DFT (r2SCAN) run on TaN (space group P-62m), vacancy-mediated migration of Ag, substituting for Ta, as a complex with a vacant Ta site (remark: this method missed its lab check; may not be converged with the cell's size) finished: E_a for diffusion at constant c_v = 4.10 eV
PBEsol on r2SCAN geometries run on Ti3SiC2 (space group P6_3/mmc), vacancy-mediated migration of K, substituting for Si, as a complex with a vacant Si site (remark: the same calculation in r2SCAN missed its lab check) finished: E_a for diffusion at constant c_v = 0.97 eV
RPBE on r2SCAN geometries run on MoP (space group P-6m2), vacancy-mediated migration of Ag, substituting for P, as a complex with a vacant P site (remark: the same calculation in r2SCAN missed its lab check) finished: E_a for diffusion at constant c_v = 1.62 eV
optB86b-vdW on r2SCAN geometries run on HfC (space group Fm-3m), vacancy-mediated migration of Si, substituting for C, as a complex with a vacant C site (remark: the same calculation in r2SCAN missed its lab check) finished: E_a for diffusion at constant c_v = 2.97 eV
RPBE on r2SCAN geometries run on RhAl (space group Pm-3m), vacancy-mediated migration of Mo, substituting for Al, as a complex with a vacant Al site (remark: the same calculation in r2SCAN missed its lab check) finished: E_a for diffusion at constant c_v = 2.75 eV
DFT (r2SCAN) run on RuSi (space group Pm-3m), vacancy-mediated migration of Cd, substituting for Ru, as a complex with a vacant Ru site (remark: this method missed its lab check; may not be converged with the cell's size) finished: E_a for diffusion at constant c_v = 3.27 eV
PBEsol on r2SCAN geometries run on ScAl (space group Pm-3m), vacancy-mediated migration of K, substituting for Sc, as a complex with a vacant Sc site (remark: the same calculation in r2SCAN missed its lab check; the whole cell distorts, so it may depend on the cell's size; may not be converged with the cell's size; an upper bound) finished: E_a for diffusion at constant c_v = 1.76 eV
PBEsol on r2SCAN geometries run on Ti2N (space group P4_2/mnm), vacancy-mediated migration of Pd, substituting for Ti, as a complex with a vacant Ti site (remark: the same calculation in r2SCAN missed its lab check) finished: E_a for diffusion at constant c_v = 1.76 eV